O vacancy near the polar 4H-SiC/SiO2 interfaces (model 3), 5.6 Å into the amorphous SiO2 from interface 1, the Si face, (0001), of 4H-SiC against SiO2, total charge 0, reaction: Si-Si + H2 → Si-H + H-Si
functional: r²SCAN
remark: one path at one site in one model; may include a change elsewhere in the stack; only H's modes are counted; not checked against measurements
zero-point correction to the forward barrier (with hydrogen): 0.077 eV
zero-point correction to the forward barrier (with deuterium): 0.054 eV
zero-point correction to the reverse barrier (with hydrogen): -0.085 eV
zero-point correction to the reverse barrier (with deuterium): -0.060 eV
zero-point correction to the reaction energy (with hydrogen): 0.162 eV
zero-point correction to the reaction energy (with deuterium): 0.115 eV

regular Si-O bond in the near-interface region of SiO2 on the (1-100) surface of GaN, 1.3 Å into the amorphous SiO2 from interface 1, total charge 0, reaction: Si-O + HF → Si-F + H-O
functional: r²SCAN
remark: one path at one site in one model; only H's modes are counted, with one too many at the saddle; not checked against measurements
zero-point correction to the forward barrier (with hydrogen): -0.041 eV
zero-point correction to the forward barrier (with deuterium): -0.029 eV
zero-point correction to the reverse barrier (with hydrogen): -0.065 eV
zero-point correction to the reverse barrier (with deuterium): -0.046 eV
zero-point correction to the reaction energy (with hydrogen): 0.023 eV
zero-point correction to the reaction energy (with deuterium): 0.017 eV

O vacancy near the a-Al2O3/ZnO(11-20) interface, 3.8 Å into the ZnO from interface 1, total charge 0, reaction: the O vacancy + H2 → 2 H on its cations
functional: r²SCAN
remark: one path at one site in one model; only H's modes are counted; not checked against measurements
zero-point correction to the forward barrier (with hydrogen): -0.149 eV
zero-point correction to the forward barrier (with deuterium): -0.106 eV
zero-point correction to the reverse barrier (with hydrogen): -0.072 eV
zero-point correction to the reverse barrier (with deuterium): -0.051 eV
zero-point correction to the reaction energy (with hydrogen): -0.077 eV
zero-point correction to the reaction energy (with deuterium): -0.054 eV

an O dangling bond (backed by two Al) near the interface of amorphous Al2O3 on monolayer MoS2, 2.1 Å into the amorphous Al2O3 from interface 2, total charge 0, reaction: O-H → bare O + H on a nearby anion
functional: r²SCAN+rVV10
remark: one path at one site in one model; only H's modes are counted; not checked against measurements
zero-point correction to the forward barrier (with hydrogen): -0.134 eV
zero-point correction to the forward barrier (with deuterium): -0.095 eV
zero-point correction to the reverse barrier (with hydrogen): -0.141 eV
zero-point correction to the reverse barrier (with deuterium): -0.100 eV
zero-point correction to the reaction energy (with hydrogen): 0.007 eV
zero-point correction to the reaction energy (with deuterium): 0.005 eV

oxygen vacancy near the a-La2O3/a-SiO2 interface, 0.8 Å into the amorphous La2O3 from interface 2, total charge +1, reaction: H in the O vacancy → the vacancy + H on a nearby anion
functional: r²SCAN
remark: one path at one site in one model; only H's modes are counted; not checked against measurements
zero-point correction to the forward barrier (with hydrogen): -0.081 eV
zero-point correction to the forward barrier (with deuterium): -0.057 eV
zero-point correction to the reverse barrier (with hydrogen): -0.155 eV
zero-point correction to the reverse barrier (with deuterium): -0.110 eV
zero-point correction to the reaction energy (with hydrogen): 0.074 eV
zero-point correction to the reaction energy (with deuterium): 0.053 eV

near-interface indium dangling bond (backed by two arsenic atoms and one oxygen atom) in a stack of Al2O3 on indium-terminated InAs(001), 0.7 Å into the InAs from interface 2, the lower cation-terminated (001) face of InAs against Al2O3, total charge +1, reaction: In-H → bare In + H in a nearby bond
functional: r²SCAN
remark: one path at one site in one model; may include a change elsewhere in the stack; only H's modes are counted, with one too many at the saddle; not checked against measurements
zero-point correction to the forward barrier (with hydrogen): -0.025 eV
zero-point correction to the forward barrier (with deuterium): -0.017 eV
zero-point correction to the reverse barrier (with hydrogen): -0.004 eV
zero-point correction to the reverse barrier (with deuterium): -0.003 eV
zero-point correction to the reaction energy (with hydrogen): -0.021 eV
zero-point correction to the reaction energy (with deuterium): -0.015 eV

SiO2 on Si0.5Ge0.5(001) strained to Si, Si dangling bond (backed by two Si and one Ge, a centre of the Pb family) near the interface, 0.9 Å into the Si0.5Ge0.5 from interface 1, total charge 0, reaction: Si-H + H2O → Si-OH + H2
functional: r²SCAN
remark: one path at one site in one model; the reactants have a lower arrangement; only H's modes are counted; not checked against measurements
zero-point correction to the forward barrier (with hydrogen): -0.162 eV
zero-point correction to the forward barrier (with deuterium): -0.115 eV
zero-point correction to the reverse barrier (with hydrogen): -0.017 eV
zero-point correction to the reverse barrier (with deuterium): -0.012 eV
zero-point correction to the reaction energy (with hydrogen): -0.145 eV
zero-point correction to the reaction energy (with deuterium): -0.103 eV

interface-adjacent O vacancy for o-HfO2(100) on a-SiO2, 5.0 Å into the amorphous SiO2 from interface 1, total charge 0, reaction: Si-Si + H2 → Si-H + H-Si
functional: r²SCAN
remark: one path at one site in one model; may include a change elsewhere in the stack; only H's modes are counted; not checked against measurements
zero-point correction to the forward barrier (with hydrogen): 0.067 eV
zero-point correction to the forward barrier (with deuterium): 0.047 eV
zero-point correction to the reverse barrier (with hydrogen): -0.102 eV
zero-point correction to the reverse barrier (with deuterium): -0.072 eV
zero-point correction to the reaction energy (with hydrogen): 0.168 eV
zero-point correction to the reaction energy (with deuterium): 0.119 eV

near-interface Si dangling bond with two O and one Si back-bonds at SiO2 on Si(110), 1.4 Å into the amorphous SiO2 from interface 1, total charge -1, reaction: Si-H → bare Si + H in a nearby bond
functional: r²SCAN
remark: one path at one site in one model; the bonds that change differ from those named; more than one step, with one saddle converged; a carrier stays in the bands, so the reacting atoms have another charge; only H's modes are counted, with one too many at the saddle; the same calculation in HSE06 missed its lab check
zero-point correction to the forward barrier (with hydrogen): -0.088 eV
zero-point correction to the forward barrier (with deuterium): -0.062 eV
zero-point correction to the reverse barrier (with hydrogen): -0.063 eV
zero-point correction to the reverse barrier (with deuterium): -0.044 eV
zero-point correction to the reaction energy (with hydrogen): -0.026 eV
zero-point correction to the reaction energy (with deuterium): -0.018 eV

MoF6* → MoF5* + F* on H-precovered, Si-terminated tetragonal MoSi2(112) (7.3 H/nm²), 1.24 nm² cell
functional: rev-vdW-DF2
remark: the surface itself rearranges; the layer rearranges into a higher form than its reference, and a lower one may exist; the saddle is mainly another motion than the bond's breaking
zero-point correction to the forward barrier: 0.00 eV

SiO2 on pseudomorphic Si0.75Ge0.25(001) with the in-plane lattice constant of Si, Si dangling bond (backed by two Si and one Ge, a centre of the Pb family) near the interface, 0.9 Å into the Si0.75Ge0.25 from interface 1, total charge +1, reaction: Si-H → H in one of that atom's back bonds
functional: r²SCAN
remark: one path at one site in one model; a carrier stays in the bands, so the reacting atoms have another charge; only H's modes are counted, with one too many at the saddle; the same calculation in HSE06 missed its lab check
zero-point correction to the forward barrier (with hydrogen): 0.000 eV
zero-point correction to the forward barrier (with deuterium): 0.000 eV
zero-point correction to the reverse barrier (with hydrogen): -0.007 eV
zero-point correction to the reverse barrier (with deuterium): -0.005 eV
zero-point correction to the reaction energy (with hydrogen): 0.007 eV
zero-point correction to the reaction energy (with deuterium): 0.005 eV

Si dangling bond back-bonded to two O and one Ge near the SiO2/Ge(001) interface, 1.1 Å into the amorphous SiO2 from interface 2, total charge 0, reaction: Si• + H2 → Si-H + H
functional: r²SCAN
remark: one path at one site in one model; the bonds that change differ from those named; the released atom ends up bonded, not free; an end point may not be fully relaxed; the path dips below its start; only H's modes are counted; the same calculation in HSE06 missed its lab check
zero-point correction to the forward barrier (with hydrogen): -0.078 eV
zero-point correction to the forward barrier (with deuterium): -0.056 eV
zero-point correction to the reverse barrier (with hydrogen): -0.223 eV
zero-point correction to the reverse barrier (with deuterium): -0.158 eV
zero-point correction to the reaction energy (with hydrogen): 0.144 eV
zero-point correction to the reaction energy (with deuterium): 0.102 eV

V_O near the HfSiO4/Si(001) interface, 2.7 Å into the amorphous HfSiO4 from interface 1, the upper (001) face of Si against HfSiO4, total charge 0, reaction: the O vacancy + H2 → 2 H on its cations
functional: r²SCAN
remark: one path at one site in one model; the end differs between HSE06 and r2SCAN; only H's modes are counted; not checked against measurements
zero-point correction to the forward barrier (with hydrogen): -0.047 eV
zero-point correction to the forward barrier (with deuterium): -0.033 eV
zero-point correction to the reverse barrier (with hydrogen): -0.111 eV
zero-point correction to the reverse barrier (with deuterium): -0.079 eV
zero-point correction to the reaction energy (with hydrogen): 0.064 eV
zero-point correction to the reaction energy (with deuterium): 0.046 eV